DFT results

A Tl atom occupying an In lattice site in monoclinic indium niobate (1-in-4 replacement) was studied in MACE-MPA-0 (machine-learned potential), where its substitution energy equals 2.45 eV.
A neutral Ga-on-Ir antisite defect in orthorhombic ZrIrGa2 (space group Cmcm) (calculated in a cell of 32 atoms) was studied in HSE06 hybrid DFT, where its density of states within about 0.4 eV of the Fermi level equals 0.226 states/eV per atom.
Within N12, an As atom occupying a Ge lattice site in cubic Fe3Ge (space group Pm-3m) (1-in-8 replacement) (remark: doubtful) is found to have a net spin moment of the cell of 48.67 μB.
The (10-10) surface plane of hexagonal PbSe (lead(II) selenide) (space group P6_3/mmc) (3.6 Å thick film) was studied in r2SCAN+rVV10, where its work function equals 4.39 eV.
Within DFT (PBEsol), a Cd atom occupying an In lattice site (site 1 of 2) in hexagonal Ag2In (space group P-62m) (1-in-9 replacement) (remark: doubtful: the k-mesh, or the interpolation on it, may be too coarse) is found to have a density of states within about 0.4 eV of the Fermi level of 0.245 states/eV per atom.
Within DFT (PBEsol), orthorhombic NbV3Mo2Si4 (space group Amm2) is found to have a density of states within about 0.4 eV of the Fermi level of 0.784 states/eV per atom and an energy of mixing from Nb2MoSi2 and V2MoSi2 in the P4/mbm structure of 16.86 meV/atom.
Within r2SCAN meta-GGA, Hf substituting for Mo (site 4 of 5) in TiMo11 (space group C2/m) (1 in 33) is found to have a lattice constant a of 4.474 Å, a lattice constant b of 13.37 Å, a lattice constant c of 6.315 Å, a mean distance from the doped site to its 8 nearest neighbours of 2.785 Å and a change in volume per atom of 0.824 %.
the rhombohedral Hf3NbN4 (11-20) surface (space group R-3m) (7.9 Å thick film) was studied in optPBE-vdW, where its density of states within about 0.2 eV of the Fermi level equals 0.534 states/eV per atom.